Within r2SCAN+rVV10, AgCd2GaTe4 (space group #121) is found to have a highest phonon frequency ω_max of 210 cm-1, a highest zone-center longitudinal optical phonon frequency of 210 cm-1, a phonon band center of 109 cm-1, a Debye temperature from the first moment of the phonon density of states of 209 K, a max. phononic bandgap width of 30 cm-1 and a ZPE of 20.2 meV per atom.